When an O vacancy near the interface of SiO2 on Si(001) (model 3) (1.8 Å into the amorphous SiO2 from interface 1, at a site bonded to 2 Si) is calculated with HISS (remark: one site in one model; shallow levels aren't counted), the stable charge state throughout the Si band gap is 0.00 e.